DFT results

[binary-encounter-Bethe (BEB) theory on Hartree-Fock orbitals with an ωB97M-V threshold] gaseous Mo(MeCp)(CO)2, name: dicarbonyl(methylcyclopentadienyl)molybdenum (remark: not checked against measurements; its ionization threshold is unsure; Hartree-Fock's electronic state may differ from DFT's): total electron-impact ionization cross section at 8 eV = 0.126 Å², total electron-impact ionization cross section at 10 eV = 0.966 Å², total electron-impact ionization cross section at 12 eV = 2.35 Å², total electron-impact ionization cross section at 15 eV = 4.30 Å², total electron-impact ionization cross section at 20 eV = 8.67 Å², total electron-impact ionization cross section at 30 eV = 15.8 Å²
[PBEsol on r2SCAN geometries] cubic TiN [Fm3̄m], shear displacement of 1/2[11̄0] across the (110) slip plane, ε∥ = +2% (biaxial, in-plane, tension positive) (remark: not checked against measurements): γus (normal relaxation only) = 1420 mJ/m²
[r2SCAN+rVV10] bare α-quartz SiO2(0001), closed by siloxane bridges, band of the antisymmetric deformation of CH3 bonded to N (mixed with the antisymmetric deformation of CH3 bonded to C; scissor of CH2 bonded to C and N; 8 modes per cell) at the reacting site after the step Hf(NEtMe)4 → Hf(NEtMe)3* + NEtMe*, in-plane cell area of 1.4 nm² (remark: not checked against measurements; the product may have lower forms): infrared band strength per cell for out-of-plane polarisation = 12 km/mol
[ωB97X-D3(BJ)] the gas-phase abstraction Ir(MeCp)(chd) + CH3 → Ir(cyclo[CH2CHCHCHCHCH])(MeCp) + CH4, chd: 1,3-cyclohexadiene: Hirshfeld charge q(Ir) in the first product = 0.15 e, r(C–H) for the bond formed in the second product = 1.10 Å, Mayer bond order (MBO) of the newly formed C–H bond in the second product = 1.00, Hirshfeld charge on C in the second product = -0.17 e
[r2SCAN] cubic CoSi [P2₁3], freestanding 1.1 nm (100) film, 20 atomic planes, top and bottom both Co/Si-terminated, each 0.87 Å from the next Co/Si layer inward as cut, ordered overlayer of 5.2 F adatoms per nm² on the upper surface (remark: magnetic here, unlike the bulk, perhaps spuriously; functionals differ widely on its moments): max. site magnetic moment = 0.85 μB, minimum atomic magnetic moment m_min (negative when opposite to the largest moment) = -0.48 μB, net magnetic moment per 21-atom cell (sum of atomic moments) = 0.59 μB
[RPBE] Zn diffusion along the Σ9 (221)[1-10] symmetric tilt grain boundary in fcc Al (remark: the same calculation in r2SCAN missed its lab check): energy difference between substitutional Zn and the most stable state of Zn there = 0.00 eV, excess energy of the Zn_Al–V_Al defect complex over the most favorable Zn state there = 0.40 eV, E(Zn interstitial or interstitialcy) − E(most stable Zn state there) = 0.32 eV
[harmonic transition-state theory on r2SCAN+rVV10//rev-vdW-DF2] the reaction CCHCHCHCCC* → CCCHCHCCC* + H* on Mo(110) (remark: the same calculation in rev-vdW-DF2 missed its lab check on barriers; the barrier may be far too high, as the path may not begin at the reactant's lowest pose): log₁₀ of the forward rate constant kf (s⁻¹) at 200 °C = 8.8, log₁₀ of the forward rate constant kf (s⁻¹) at 300 °C = 9.5, log₁₀ of the forward rate constant kf (s⁻¹) at 400 °C = 10.0, log10 of the reverse rate constant in s⁻¹ at 300 °C, per site at unit coverages = 3.2
[RPBE] Th at the Σ9 symmetric tilt grain boundary with [11̄0] tilt axis and (221) habit plane in fcc Ir, 0.89 nm² per solute atom (remark: only its sign in r2SCAN was checked against measurements): effect of solute on work of separation, per solute atom, Rice-Wang (positive = cohesion-enhancing, negative = embrittling), ground-state solute site on either fracture surface = -2.10 eV
[HISS] molecule of O₂ occupying an interstice in an amorphous oxide of In and Zn in the atomic ratio 1:1, site bordering a void, geometry at charge 0: spin-triplet O₂, both O atoms without metal bonds (remark: a learned potential made the glass; not checked against measurements, and a related check on crystals missed; one site in one model): (0/2-) charge transition level below the CBM = 0.62 eV, (0/-) charge transition level below the CBM = 0.91 eV, (-/2-) charge transition level below the CBM = 0.33 eV
[ωB97M(2)//PBE0-D3(BJ)] gas-phase reaction CH3CH(CH3)CH(CH3)CH3 → CH3C(CH3)C(CH3)CH3 + H2 (remark: not checked against measurements): ΔrH(298 K) = 118.0 kJ/mol
[ωB97M-V/C-PCM//B3LYP-D4] water-induced Si–Si bond scission in the Si(SiH₃)₂(OH)-SiH₃ cluster model of silicon in aqueous solution, pure water, 4 explicit water molecules added, associative alternative to the lowest pathway identified (remark: this method missed its lab check): ΔG‡(25 °C, largest rise from reactants or any earlier minimum) = 115.6 kJ/mol
[transition-state theory with Eckart tunneling on PW6B95-D3(BJ)//ωB97X-D3(BJ)] gas-phase ligand exchange Cu(iPr-amd) + AlCl3 → CuCl + Al(iPr-amd)Cl2, iPr-amd: N,N'-diisopropylacetamidinate (remark: not checked against measurements; in ωB97M-V at 300 °C it's limited by collisions, so only an upper bound; overstated, as the saddle lies below the reactants; the pair may be trapped as a complex): log10 of the high-pressure-limit rate constant (cm³ molecule⁻¹ s⁻¹) at 100 °C = -9.6, log10 of the high-pressure-limit rate constant (cm³ molecule⁻¹ s⁻¹) at 200 °C = -9.6, log10 of the high-pressure-limit rate constant (cm³ molecule⁻¹ s⁻¹) at 300 °C = -9.5, log10 of the high-pressure-limit rate constant (cm³ molecule⁻¹ s⁻¹) at 400 °C = -9.5
[HSE06] interstitial H near the interface of amorphous HfO2 on amorphous InGaZn4O7, 1.1 Å into the amorphous HfO2 from interface 1, bonded to 1 O at charge +1, bonded to 1 Hf + 1 Zn at charge -1 (remark: one site in one model; one charge is only metastable; its depth differs with its charge; this method missed its lab check): defect level (+1/-1) above EV of a-InGaZn₄O₇ = 3.25 eV, (+1/-1) charge transition level below the CBM of amorphous InGaZn₄O₇ = -0.78 eV, defect level (+1/-1) above EV of a-HfO₂ = 2.99 eV, (+1/-1) charge transition level below the CBM of amorphous HfO₂ = 2.57 eV
[RPBE on rescaled r2SCAN geometries] hexagonal Ru [P6₃/mmc], complex formed by two interstitial carbon atoms, supercell, N_sites = 96 (remark: not checked against measurements; may not be converged with the cell's size; may not be converged with the k-mesh; only an order of magnitude, with no vibrational entropy): log10 of the equilibrium association constant K = [XY]/([X][Y]) in dilute solution at 100 °C (pair and free-solute concentrations per host atom) = 0.6, log10 of the equilibrium association constant K = [XY]/([X][Y]) in dilute solution at 400 °C (pair and free-solute concentrations per host atom) = 0.3
[r2SCAN+rVV10] Pca2_1 Hf₀.₅Zr₀.₅O₂ (111) slab in vacuum (5 cation layers), Ps along c, interleaved Hf and Zr atomic layers, H⁺(ads) on the negative surface and OH⁻(ads) on the positive, 1 each per 45 Å² cell (remark: not checked against measurements): average bond length of OH coordinated to 2 cations on the negatively polarized surface = 2.20 Å, mean Bader charge on OH bonded to 2 cations at the negative polar face = -0.71 e
[HSE06] monoclinic HfO₂, Bᵢ center, N↑ − N↓ equivalent to 1 μB at q = +2 and 0 μB at q = +1, higher-lying local minimum at q = +1 (remark: one charge is never the lowest (negative U); such values missed their lab check): PL FWHM (0 K, electron capture, initial charge +2) = 0.53 eV